First-principles data

## amorphous In-Ga-O with In:Ga = 1:1, O atom (bonded to 3 In and 1 Ga; 3.33 Å from the defect) at an O vacancy with one H 3.2 Å away (charge -1; as H on metal; the missing O was bonded to 3 In and 1 Ga; the metals nearest to the vacant site are Ga at 1.7 Å, In at 1.8 Å, In at 2.5 Å, Ga at 3.6 Å and Ga at 3.7 Å)
r²SCAN results
remark: such values missed their lab check; a learned potential made the glass; metals trap two of the electrons, and in HSE06 such forms are almost never as stable as charge +1
NQCC C_Q for ¹⁷O: -1.37 MHz
EFG asymmetry parameter η: 0.85

## amorphous In-Ga-O with In:Ga = 2:1, O atom (bonded to 2 In and 1 Ga at 1.83 to 2.14 Å), defect-free, quenched sample 4
LAK on r²SCAN geometries results
remark: such values missed their lab check; a learned potential made the glass
NQCC C_Q for ¹⁷O: 5.12 MHz

## amorphous In-Zn-O with In:Zn = 5:1, O atom (bonded to 4 In; 3.56 Å from the defect) at interstitial H (charge +1; as a hydroxyl; nearest metals Zn at 2.5 Å, In at 2.6 Å, In at 2.7 Å, In at 2.9 Å and In at 3.1 Å)
LAK on r²SCAN geometries results
remark: such values missed their lab check; a learned potential made the glass
NQCC C_Q for ¹⁷O: 1.90 MHz

## amorphous In-Zn-O with In:Zn = 1:2, O atom (bonded to 3 In and 1 Zn; 3.17 Å from the defect) at an O vacancy (charge 0; the missing O was bonded to 2 In and 2 Zn; nearest metals In at 1.5 Å, Zn at 1.9 Å, Zn at 2.4 Å, In at 2.5 Å and Zn at 2.9 Å)
LAK on r²SCAN geometries results
remark: such values missed their lab check; a learned potential made the glass; includes a lasting rearrangement of the glass
NQCC C_Q for ¹⁷O: -3.42 MHz

## non-crystalline In–Ga–Zn oxide with [In]:[Ga]:[Zn] = 5:1:6, O atom (bonded to 2 In and 2 Zn; 2.77 Å from the defect) at interstitial H (charge +1; as a hydroxyl; nearest metals Ga at 2.6 Å, In at 2.7 Å, In at 2.8 Å, In at 2.9 Å and Zn at 3.3 Å)
r²SCAN results
remark: such values missed their lab check; a learned potential made the glass
NQCC C_Q for ¹⁷O: 5.71 MHz
EFG asymmetry parameter η: 0.27

## non-crystalline In–Ga–Zn oxide with [In]:[Ga]:[Zn] = 1:3:6, O atom (neighbours Zn at 1.93 Å (which has 2 O), Zn at 1.95 Å (4 O), Zn at 1.98 Å (4 O), Zn at 2.04 Å (4 O); 2.88 Å from the defect) at an O vacancy holding one H (charge -1; as H on metal; the missing O was bonded to 1 Ga and 3 Zn; nearest metals Zn at 1.5 Å, Ga at 1.7 Å, Zn at 2.0 Å, Zn at 2.3 Å and Ga at 3.4 Å)
r²SCAN results
remark: such values missed their lab check; a learned potential made the glass; metals trap two of the electrons, and in HSE06 such forms are almost never as stable as charge +1
NQCC C_Q for ¹⁷O: -2.62 MHz
EFG asymmetry parameter η: 0.62

## amorphous In-Ga-O with In:Ga = 3:1, O atom (bonded to 3 In at 2.04 to 2.09 Å), defect-free, quenched sample 6
LAK on r²SCAN geometries results
remark: such values missed their lab check; a learned potential made the glass
NQCC C_Q for ¹⁷O: 3.93 MHz

## amorphous Ga-Zn-O with Ga:Zn = 1:1, O atom (of a hydroxyl; neighbours Zn at 1.96 Å (which has 5 O), Zn at 2.08 Å (4 O); H at 0.970 Å; 0.97 Å from the defect) at interstitial H (charge -1; as a hydroxyl; nearest metals Ga at 2.5 Å, Zn at 2.6 Å, Zn at 2.8 Å, Zn at 2.8 Å and Ga at 3.1 Å)
HSE06 on r²SCAN geometries results
remark: such values missed their lab check; a learned potential made the glass; metals trap two of the electrons; includes a lasting rearrangement of the glass; the sign means little, as η is near 1
NQCC C_Q for ¹⁷O: 6.57 MHz
EFG asymmetry parameter η: 0.94

## amorphous Ga-Zn-O with Ga:Zn = 5:1, O atom (bonded to 3 Ga; 1.94 Å from the defect) at an O vacancy with one H 2.9 Å away (charge -1; as H on metal; the missing O was bonded to 3 Ga; the metals nearest to the vacant site are Ga at 1.6 Å, Ga at 1.6 Å, Ga at 2.1 Å, Ga at 3.4 Å and Ga at 3.4 Å)
r²SCAN results
remark: such values missed their lab check; a learned potential made the glass; metals trap two of the electrons
NQCC C_Q for ¹⁷O: 3.98 MHz
EFG asymmetry parameter η: 0.76

## amorphous InGaZnO4 of low density (5.53 g/cm³), O atom (of a hydroxyl; neighbours Ga at 2.01 Å (which has 5 O), Zn at 2.02 Å (5 O), Ga at 2.21 Å (5 O); H at 0.976 Å; 0.98 Å from the defect) at two interstitial H from a split H2 (charge 0; as one H on metal and a hydroxyl; the metals nearest to either H are Zn at 1.6 Å, Ga at 2.4 Å, Zn at 2.5 Å, Ga at 2.6 Å and Zn at 2.7 Å)
LAK on r²SCAN geometries results
remark: such values missed their lab check; a learned potential made the glass
NQCC C_Q for ¹⁷O: -5.52 MHz
EFG asymmetry parameter η: 0.52

## amorphous In-Ga-O with In:Ga = 1:2, O atom (bonded to 1 In and 2 Ga at 1.78 to 2.05 Å), defect-free, quenched sample 7
LAK on r²SCAN geometries results
remark: such values missed their lab check; a learned potential made the glass
NQCC C_Q for ¹⁷O: 4.46 MHz

## amorphous In-Zn-O with In:Zn = 1:1, O atom (bonded to 2 In and 2 Zn; 3.51 Å from the defect) at an O vacancy (charge 0; the missing O was bonded to 4 In; nearest metals In at 1.4 Å, In at 2.0 Å, In at 2.4 Å, In at 2.5 Å and Zn at 3.3 Å)
r²SCAN results
remark: such values missed their lab check; a learned potential made the glass
NQCC C_Q for ¹⁷O: 2.04 MHz
EFG asymmetry parameter η: 0.83

## amorphous In-Ga-Zn oxide (In:Ga:Zn = 1:4:1), O atom (bonded to 1 In and 2 Ga; 3.99 Å from the defect) at interstitial H (charge +1; as a hydroxyl; nearest metals Ga at 2.3 Å, Zn at 2.4 Å, Zn at 2.4 Å, Ga at 2.7 Å and Ga at 3.0 Å)
r²SCAN results
remark: such values missed their lab check; a learned potential made the glass
NQCC C_Q for ¹⁷O: 5.59 MHz
EFG asymmetry parameter η: 0.45

## amorphous In-Ga-O with In:Ga = 1:5, O atom (bonded to 1 In and 2 Ga; 2.80 Å from the defect) at an O vacancy holding one H (charge +1; as H on metal; the missing O was bonded to 1 In and 2 Ga; nearest metals Ga at 1.7 Å, In at 2.1 Å, Ga at 2.3 Å, Ga at 3.2 Å and Ga at 3.4 Å)
HSE06 on r²SCAN geometries results
remark: such values missed their lab check; a learned potential made the glass
NQCC C_Q for ¹⁷O: 5.46 MHz

## non-crystalline In–Ga–Zn oxide with [In]:[Ga]:[Zn] = 3:2:1, O atom (bonded to 4 In; 3.85 Å from the defect) at interstitial H (charge +1; as a hydroxyl; nearest metals Ga at 2.4 Å, In at 2.6 Å, Ga at 2.7 Å, Ga at 3.1 Å and Ga at 3.2 Å)
HSE06 on r²SCAN geometries results
remark: such values missed their lab check; a learned potential made the glass; includes a lasting rearrangement of the glass
NQCC C_Q for ¹⁷O: 2.04 MHz

## amorphous In-Zn-O with In:Zn = 1:5, O atom (bonded to 2 In and 2 Zn; 3.30 Å from the defect) at an O vacancy holding two H (charge +2; as one H on metal and a hydroxyl; the missing O was bonded to 2 In and 2 Zn; nearest metals Zn at 1.8 Å, In at 2.4 Å, In at 2.4 Å, Zn at 2.8 Å and Zn at 3.6 Å)
LAK on r²SCAN geometries results
remark: such values missed their lab check; a learned potential made the glass
NQCC C_Q for ¹⁷O: 4.03 MHz